{"compound": "NaMg₂HfZr₂", "space_group": "P6̄m2, No. 187", "method": "r²SCAN+rVV10", "net magnetization [μ_B/atom]": 0.00}
{"compound": "FeSiN2", "space_group": "Pna21", "method": "r2SCAN", "net magnetization [μ_B/atom]": 0.00}